Calculated properties

Compound; Space group; Functional; Bulk modulus B [GPa]
CoNiB2; Amm2; PET-OMat-S (machine-learned potential); 275